Task: estimate the DFT (r2SCAN) result for a Ga atom (bonded to 4 O at 1.81 to 1.90 Å) in low-density amorphous structure of InGaZnO4 at 5.24 grams per cubic centimetre (sample 5, generated by quenching, no defect introduced) (remark: such values missed their lab check; a learned potential made the glass).
Answer: gallium-71 quadrupolar coupling C_Q -21.6 MHz and EFG asymmetry parameter η 0.24